DFT results

PbMo₇Nb₄Ti₄ (Cmmm) (intermediate pair configuration) was studied in DFT (r2SCAN), where its average DOS within approximately ±0.4 eV of the Fermi level equals 0.923 states/eV per atom.
In substituting for Al (next to 2 As and 2 P) in Ga2Al2PAs3 (Amm2) (1 in 8) was studied in hybrid DFT (HSE06), where its energy of substitution equals 0.66 eV.
A neutral Te vacancy (V(Te)) (site 3 of 4) in Cd₅MgS₂Te₄ (Cm) (supercell size: 24 atoms, reference: pure elements) was studied in hybrid DFT (HSE06), where its defect formation enthalpy ΔHf equals 2.72 eV.
Within optB88-vdW, a neutral native H interstitial (Hᵢ) in RbHS (Cmcm) (24 atoms/cell) is found to have a net magnetic moment of the simulation cell (spin only) of 1 Bohr magnetons and a maximum site-projected spin moment of 0.681 Bohr magnetons.
Within HSE06+D3(BJ), a sheet of HfTiPt2Se8 (C2) (1 layer) is found to have a calculated Eg of 1.40 eV.
A neutral Y vacancy (V(Y)) (next to 7 Ga and 1 Zn) in Ga₂ZnY₃ (P3̄m1) (supercell size: 36 atoms, reference: pure elements) was studied in DFT (PBEsol), where its defect formation enthalpy ΔHf equals 1.93 eV.
Within hybrid DFT (HSE06), a neutral As vacancy (V(As)) (site 5 of 6) in GaIn₄BAs₆ (P1) (36 atoms/cell) is found to have a calculated widest gap in the density of states around EF of 0.394 eV and a calculated energy separation between the highest filled and lowest empty states of 0.000 eV.
Within optPBE-vdW, neutral Yb on the Zn site (Yb(Zn)) (site 2 of 3) in Zn₁₁Yb (I4₁/amd) (24 atoms/cell) is found to have an average DOS within approximately ±0.4 eV of the Fermi level of 0.280 states/eV per atom.
Within DFT (r2SCAN), a neutral H interstitial in Fr2MgH4 (I4/mmm) (35-atom cell) is found to have a net magnetic moment of the simulation cell (spin only) of 1 Bohr magnetons.
Within DFT (r2SCAN), a neutral Sc vacancy (V(Sc)) (site 1 of 3) in GaSc₅N₆ (Pmmm) (48 atoms/cell) is found to have an average outward movement of the atoms coordinating the defect site of 0.146 Å and a largest host-atom relaxation distance of 0.169 Å.
Zn substituting for Au (9-fold site) in BaAu3Si (I4mm) (1 in 15) was studied in DFT (PBEsol), where its energy of substitution equals 0.32 eV.
Within hybrid DFT (HSE06), Hg₃S₂F₂ (I2₁3) is found to have a calculated widest gap in the density of states around EF of 3.173 eV and a calculated energy separation between the highest filled and lowest empty states of 3.173 eV.